First-principles data

α-cristobalite SiO2(101) surface with 4.9 single silanol groups per nm², O atom (in C4H12NO3Si; bonded to 2 O; accepting an H bond from O) of the adsorbed product of the step O-SiH2(NEt2)* + O3 → O-SiH2(NEtCHMe-OOOH)* (earlier: SiH2(NEt2)2 binds at O-H and loses NEt2 as HNEt2), adsorbed at an areal density of 0.61/nm² by HSE06 ΔSCF on r2SCAN+rVV10 geometries (remark: not checked against measurements; the product may have lower forms; less sure, as electrons probably drifted into a level that the hole pulls down) -> O 1s chemical shift relative to O with 2 O neighbors in gas-phase O3 -6.68 eV